First-principles data

compound; space group; case; method; remark; calculated band gap [eV]
In₄Ga₃P₃As₄; R3m, no. 160; -; DFT-HSE06; -; 0.66
In2P2S2TeSe5; P1; -; DFT (LDA); -; 1.28
V₂CuSi; P4/mmm, no. 123; -; DFT-PBEsol; -; 0.00
Hf₅Te; C2/m, no. 12; -; DFT-r2SCAN; -; 0.00
SrAu₂Te₂; I4/mmm, no. 139; -; HSE03; -; 0.25
Sb₂AsS₂; C2/m, no. 12; P = 1 GPa; optB88-vdW; doubtful: the gap is so narrow that the bands may be crossed or inverted; 0.08
BeCdHgSe₃; P3m1, no. 156; -; DFT-HSE06; -; 1.26
HfPbO4; I-4m2; on the lattice of HfSnO4; M11; -; 8.18
W₂S; P4/nmm, no. 129; -; DFT (LDA); -; 0.00
Cd₄Zn₄S₅Se₃; R3m, no. 160; -; DFT-HSE06; -; 1.71
Cu₃Ni₃Sn₂; Fmmm, no. 69; biaxially strained by +1.5% in the (100) plane; HISS+SOC; doubtful: it relaxed to a cell whose proportions differ from the given one's by over 8%; 0.00
Pd₄Pt₂Ge₃; Amm2, no. 38; -; HISS; -; 0.00